SnLa₂Ge₂ in P4/mbm | r2SCAN+D3(BJ)-ATM | density of states within about 0.4 eV of the Fermi level 0.431 states/eV per atom
RuSc₆P₂ in P31m, neutral hydrogen interstitial defect (Hᵢ), 27-atom host supercell | optB88-vdW | density of states within about 0.4 eV of the Fermi level 0.951 states/eV per atom
Zn₁₀PdNi in Imm2 | HSEsol+SOC | density of states within about 0.4 eV of the Fermi level 0.235 states/eV per atom
ZnCu₁₄Ge in Amm2 | PBEsol | density of states within about 0.4 eV of the Fermi level 0.310 states/eV per atom